Calculated properties

Q: What does DFT (r2SCAN) give for S diffusion along the fcc Cu Σ3[1-10](111) STGB (remark: this method missed its lab check)?
A: The E_seg relative to the most stable bulk Cu site (negative = bound) is -0.01 eV.